At the r2SCAN+rVV10 level, NH4F-III shows a field gradient Vzz (N) of 0.00 ×10²¹ V/m², a field gradient Vzz (H) of 2.53 ×10²¹ V/m², a field gradient's asymmetry (H) of 0.00, a quadrupole coupling size (H) of 0.175 MHz, a highest NQR line (H) of 0.131 MHz and a field gradient Vzz (F) of 0.00 ×10²¹ V/m².

At the DFT-r2SCAN level, potassium strontium boride (KSrB12) [Fm-3m, #225] shows a field gradient Vzz (K) of 0.00 ×10²¹ V/m², a field gradient Vzz (Sr) of 0.00 ×10²¹ V/m², a field gradient Vzz (B) of -1.46 ×10²¹ V/m², a field gradient's asymmetry (B) of 0.09, a quadrupole coupling size (B) of 1.43 MHz and a highest NQR line (B) of 0.715 MHz.